compound, space group, system, method, remark, result
gaseous WH4Cl, -, -, ωB97M-V//ωB97X-D3(BJ), -, ground-state spin multiplicity (2S+1) 2
Si, Fd3̄m, "interstitial lithium atom at the Frank partial dislocation bounding an extrinsic stacking fault, Burgers vector 1/3⟨111⟩, line along ⟨110⟩, fault plane (111), core structure: 5/7 ring, with every atom fourfold, one defect per 15.4 Å of line", r2SCAN, -, "nearest-neighbor distance of Li at the dislocation core, charge state +1 2.54 Å; Löwdin charge on Li at the dislocation core in charge state +1 0.75 e; lowest-energy site to core center distance (q = +1) 2.5 Å; excess Voronoi volume, in the undecorated dislocation core, of the lowest-energy site for defect charge +1 1.1 %"
TiO2, P42/mnm, "cleavage on the (111) plane, rutile-type structure, with a stepped cut in a cell of 5.46 × 10.69 Å at 102°", PBEsol on rescaled r²SCAN geometries, "not checked against measurements; may depend on the slab's thickness; the clean faces are a reconstruction, which may need heat to form", "relaxed cleavage energy (sum over both faces, most stable structure found in r2SCAN) 2.13 J/m2"
Al, Fm3̄m, "atomic nitrogen adsorbed on the (111) surface, unreconstructed, with the B step (close-packed, with a triangular microfacet), on the vicinal (332) surface with terraces 13.1 Å wide, one N per 8.5 Å of step, with N in the terrace's middle, in an fcc hollow, bonded to 3 Al of the terrace", PBEsol, -, vertical distance above the unrelaxed terrace plane 0.84 Å; shortest nitrogen-aluminum distance 1.84 Å